According to r2SCAN+rVV10, MoHS (space group P21/m) has a hyperbolic window width of 0.24 eV and an average imaginary part of the interband relative permittivity (800–2500 nm) of 8.2. According to r²SCAN, the palladium tin antimonide Pd6SnSb (space group P4/mmm) has a hyperbolic window width of 0.00 eV and an average imaginary part of the interband relative permittivity (800–2500 nm) of 33.